DFT results

Compound  Space group  System  Theory  Remark  Result
ZrN  Fm-3m  in shear on (001) along [100], other stresses relaxed  r²SCAN  -  normal strain εn across the shear plane at γ = 35% 10.3 %
Pd2Si  P-62m  Fe2P-type structure, in shear on (01-10) along [0001], other stresses relaxed  r²SCAN  -  normal strain εn across the shear plane at γ = 1.4% 0.0 %; normal strain εn across the shear plane at γ = 3.5% 0.2 %; normal strain εn across the shear plane at γ = 7% 0.8 %
InN  P6_3mc  wurtzite structure, in shear on (10-10) along [-12-10], other stresses relaxed  r²SCAN  -  normal strain εn across the shear plane at γ = 1.4% 0.0 %; normal strain εn across the shear plane at γ = 3.5% 0.1 %; normal strain εn across the shear plane at γ = 7% 0.4 %; normal strain εn across the shear plane at γ = 10.5% 0.8 %; normal strain εn across the shear plane at γ = 14% 1.2 %; normal strain εn across the shear plane at γ = 17.5% 1.8 %
ZrC  Fm-3m  in shear on (111) along [11-2], other stresses relaxed  r²SCAN  -  normal strain εn across the shear plane at γ = 1.4% 0.0 %; normal strain εn across the shear plane at γ = 3.5% 0.1 %; normal strain εn across the shear plane at γ = 7% 0.4 %; normal strain εn across the shear plane at γ = 10.5% 0.9 %; normal strain εn across the shear plane at γ = 14% 1.5 %
TiSi2  P6_222  C40 structure, in shear on (11-21) along [-12-1-3], other stresses relaxed  r²SCAN  -  normal strain εn across the shear plane at γ = 1.4% -0.1 %; normal strain εn across the shear plane at γ = 3.5% -0.2 %; normal strain εn across the shear plane at γ = 7% -0.4 %; normal strain εn across the shear plane at γ = 10.5% -0.5 %; normal strain εn across the shear plane at γ = 14% -0.7 %; normal strain εn across the shear plane at γ = 17.5% -1.0 %
Si  Fd-3m  ordered alloy with selenium at a site fraction x = 1/16 on the silicon sublattice, neutral Si15Se cell of symmetry R3m, in shear on (111) along [11-2], other stresses relaxed  r²SCAN  the structure may change to another form before the highest stress; the cell distorts with no load, and only one orientation of that was followed; a metastable form, as the cell has a lower one with no load  normal strain εn across the shear plane at γ = 12.2% -0.3 %; normal strain εn across the shear plane at γ = 15.8% -0.2 %; normal strain εn across the shear plane at γ = 19.2% -0.2 %; normal strain εn across the shear plane at γ = 22.8% -0.2 %; normal strain εn across the shear plane at γ = 26.2% -0.4 %; normal strain εn across the shear plane at γ = 29.8% -0.6 %
GaP  F-43m  in shear on (111) along [-1-12], other stresses relaxed  r²SCAN  -  normal strain εn across the shear plane at γ = 21% 1.6 %; normal strain εn across the shear plane at γ = 24.5% 2.2 %; normal strain εn across the shear plane at γ = 28% 2.9 %; normal strain εn across the shear plane at γ = 30.2% 3.3 %; normal strain εn across the shear plane at γ = 31.5% 3.5 %; normal strain εn across the shear plane at γ = 33.2% 3.9 %
AlN  F-43m  in shear on (111) along [1-10], other stresses relaxed  r²SCAN  -  normal strain εn across the shear plane at γ = 1.4% 0.0 %; normal strain εn across the shear plane at γ = 3.5% 0.0 %; normal strain εn across the shear plane at γ = 7% 0.0 %; normal strain εn across the shear plane at γ = 10.5% -0.1 %; normal strain εn across the shear plane at γ = 14% -0.2 %; normal strain εn across the shear plane at γ = 17.5% -0.5 %